DFT results

Sn at the coincidence interface of Ir(111) with β-Si3N4(0001), one solute atom per 1.60 nm², matched at 25:3 surface cells, rotated by 30°, Si3N4 strained by 3.2% and 3.2%
functional: DFT-r2SCAN
remark: not checked against measurements; an idealized interface, with no sites tried inside the Si3N4; the fracture surfaces are metastable
free-surface segregation energy in iridium, solute on the Ir fracture surface, referenced to a bulk substitutional site (negative if bound): -2.18 eV

tungsten at the coherent interface between Ir(111) and Ru(0001), solute coverage 1 atom per 0.77 nm², 1:1 coincidence cell, 0° rotation, Ru strained 0.5% and 0.5%
functional: DFT-r2SCAN
remark: not checked against measurements; an idealized interface, with no sites tried inside the Ru; the conductor would break within itself first
free-surface segregation energy in iridium, solute on the Ir fracture surface, referenced to a bulk substitutional site (negative if bound): -0.35 eV

tin impurity at the CSL Σ9 (114)[1-10] symmetric tilt boundary in fcc iridium, areal solute density 1/1.25 nm⁻²
functional: DFT-r2SCAN
remark: not checked against measurements; the parted cell's thin grains changed as it relaxed
solute segregation energy at the fracture surface, lowest-energy site of both surfaces, relative to a substitutional site in bulk Ir (negative means attraction to the surface): -2.99 eV